DFT results

With r2SCAN with HSE06 band edges, we obtain for Nb on the Ti site (Nb$_{\mathrm{Ti}}$) in Hf3 O8 Ti1 in P$\bar{1}$ (Δμ at the growth limit of lowest defect ΔH$_f$) (remark: further charges may be stable) a defect formation energy with E$_F$ halfway between the VBM and CBM of -1.22 eV.